a-HfO2/a-InGa3Zn2O8 interface with a nearby oxygen vacancy, z = 2.6 Å into a-InGa3Zn2O8 (z = 0 at interface 2), bonding neighbors: 1 Ga, 1 In, 1 Zn by HSE06 (remark: one site in one model; this method missed its lab check) => isotropic 115In hyperfine parameter at the most spin-polarized atom in charge state +1 2035.1 MHz